First-principles data

YSc$_5$Ir$_6$ (space group Cmmm, no. 65) / r2SCAN meta-GGA / E$_f$ -1.0 eV per atom
Zr$_4$MnFe$_3$ (space group P4/mmm, no. 123) / r2SCAN meta-GGA / E$_f$ 0.0 eV per atom
Pa2I8Cl (space group C2/m) / r2SCAN+rVV10 / E$_f$ -1.1 eV per atom
Sc$_4$Zn$_2$Al$_5$ (space group P2/m, no. 10) / r2SCAN meta-GGA / E$_f$ -0.4 eV per atom
KAgNiCl$_6$ (space group P312, no. 149) / r2SCAN+U+rVV10 / E$_f$ -1.0 eV per atom
C$_{12}$H$_{28}$N$_6$NiO$_6$ (space group P$\bar{1}$, no. 2) / r2SCAN+rVV10 / E$_f$ -0.3 eV per atom
Sc$_3$Zr$_3$FeBi$_2$ (space group P$\bar{6}$2m, no. 189) / r2SCAN meta-GGA / E$_f$ -0.3 eV per atom
Sr$_2$PdZn$_6$ (space group P$\bar{3}$m1, no. 164) / r2SCAN meta-GGA / E$_f$ -0.3 eV per atom
Ba$_2$RhPt$_3$Sb$_4$ (space group P$\bar{4}$m2, no. 115) / r2SCAN meta-GGA / E$_f$ -0.9 eV per atom
ZrPt2Ag (space group P4/mmm) / r2SCAN meta-GGA / E$_f$ -0.8 eV per atom
Hf$_3$TiAs$_2$P$_2$ (space group P3m1, no. 156) / r2SCAN meta-GGA / E$_f$ -1.3 eV per atom
Y$_2$MgGeO$_6$ (space group R$\bar{3}$, no. 148) / r2SCAN meta-GGA / E$_f$ -3.1 eV per atom
SrZn$_2$Sn$_2$ (space group P2$_1$/m, no. 11) / r2SCAN meta-GGA / E$_f$ -0.4 eV per atom
Sc$_2$Pt$_2$Ag (space group P4/mbm, no. 127) / r2SCAN meta-GGA / E$_f$ -1.0 eV per atom
Ba$_6$Ag$_2$AuI$_3$ (space group C2/m, no. 12) / r2SCAN+rVV10 / E$_f$ -1.0 eV per atom
Mg2PtGa (space group P63/mmc) / r2SCAN meta-GGA / E$_f$ -0.7 eV per atom